Calculated properties

[HSE06] Ti2Rh3(001) surface [I4/mmm, #139], 7.5 Å slab: work function φ = 4.2 eV
[LDA] AgNi2GaF8 [Cmmm, #65], neutral F vacancy (VF) (2-fold site), 24-site supercell: net spin magnetization integrated over the cell = 7 μB, maximum local spin moment = 1.639 μB
[r2SCAN] rock-salt KBr [Fm-3m], (001) surface, 9.8 Å film: electron affinity χ = 1.1 eV [experiment: KBr (Fm-3m): electron affinity 0.5 eV (single crystal, from Ag vacuum threshold minus Ag contact barrier, internal photoemission threshold)]
[r²SCAN+SOC] Lu2Pt(010) surface [Pnma, #62], 9.2 Å slab (remark: doubtful: it includes the strain energy of another functional's geometry): surface energy per unit area = 1.3 J m⁻²
[DD-r²SCANH] Cd2SiGeO6 [R3, #146]: calculated E_gap = 4.7 eV
[HISS] MgRuGa(100) surface [Amm2, #38], 6.3 Å slab: work function φ = 4.3 eV
[MACE-MPA-0+D3(BJ) (machine-learned potential)] Rb2NiS2 [Immm]: E_f = -0.9 eV per atom
[PBEsol] InGa4NAs4 [R3m, #160], neutral Ga vacancy (VGa) (site 1 of 4), 40-site supercell (remark: doubtful): net spin magnetization integrated over the cell = 0.271 μB, maximum local spin moment = 0.031 μB
[r2SCAN] YGa3(111) surface [Pm-3m, #221], 9.7 Å slab: work function φ = 3.9 eV
[HSE06+D3(BJ)] HfSn2S4Se2 [C2/m, #12], ultrathin sheet, 1 monolayer: calculated minimum direct energy gap = 1.668 eV, direction-averaged hole mass mh (harmonic mean) = 0.250 m₀
[r2SCAN] Sr2Au3Zn4Sn [P-4m2, #115]: DOS within ~0.4 eV of EF = 0.409 states/eV per atom
[HSE06] Th2Ge(101) surface [I4/mcm, #140], 6.9 Å slab: work function φ = 2.9 eV
[DD-RSH-CAM] Na3GaF6 (sodium hexafluorogallate) [R-3, #148], neutral F interstitial (F_{i}), 30-site supercell (remark: doubtful): calculated largest spacing between adjacent energy levels near the Fermi level = 9.899 eV
[r2SCAN] PtNi5Al6 [Pmmm, #47], neutral antisite Pt on the Al sublattice (PtAl) (next to 6 Al, 6 Ni and 2 Pt), 24-site supercell: greatest distance moved by any host atom = 0.201 Å
[PBEsol] MoRh2Zn [P4/mmm, #123]: elastic modulus C13 = 187.7 GPa, elastic modulus C33 = 304.4 GPa, elastic modulus C44 = 148.8 GPa, Poisson's ratio νH in the Hill approximation = 0.290, longitudinal sound velocity vl (polycrystalline) = 5.961 km/s, transverse acoustic velocity vT in polycrystalline form = 3.242 km/s
[r2SCAN] Cr (chromium metal) [Pm-3n, #223], substitutional vanadium impurity (14-fold site), substitution level 1/32: substitution energy = -0.1 eV
[MACE-MPA-0 (machine-learned potential)] Ti3B4 [C2/m, #12], B-site Al (AlB) (3-fold site), substitution level 1/20: substitution energy = 4.3 eV
[PBEsol] InAlTe2 [R3m], (11-20) surface, 10.1 Å film: surface energy per unit area = 0.3 J m⁻²
[vdW-DF3-opt1] LaAl2C2(10-11) surface [P-3m1, #164], 8.2 Å slab: DOS within ~0.2 eV of EF = 0.281 states/eV per atom
[r²SCAN+rVV10] γ-nickel(II) orthosilicate, Ni-site Cd (CdNi), substitution level 1/8 (remark: doubtful: it includes the strain energy of another functional's geometry): substitution energy = 0.7 eV
[PET-MAD-S 1.6+D3(BJ) (machine-learned potential)] MgTe (magnesium telluride) [R-3m, #166], ultrathin sheet, 3 monolayers: cleavage energy = 0.2 J m⁻²
[HSE06] Ba2SrS3 [Immm], (001) surface, 13.2 Å film: surface energy per unit area = 0.7 J m⁻²
[r2SCAN] CsCaAt3 [P6_3/mmc, #194], Cs-site Ba (BaCs), substitution level 1/6: a = 8.673 Å, lattice parameter c = 7.756 Å, relative change in volume per atom = -0.293 %
[r²SCAN+rVV10] MgAl4O7 [C2/c, #15], neutral Mg interstitial (Mg_{i}), pure-element reservoirs, 48-atom supercell: E_form = 3.3 eV